First-principles data

We ran HSE06+D3(BJ) on a sulfur-on-fluorine substitution (next to 1 As) in As1 Cu1 F5 (space group No. 15) (1-in-20 replacement) (remark: not the ground state; doubtful) and found that its theoretical largest spacing between adjacent energy levels near the Fermi level is 2.213 eV, its theoretical energy of the lowest unoccupied state relative to the highest occupied state is 2.213 eV, its cell spin magnetic moment is 3 Bohr magnetons and its max. atomic spin moment ms is 0.831 Bohr magnetons.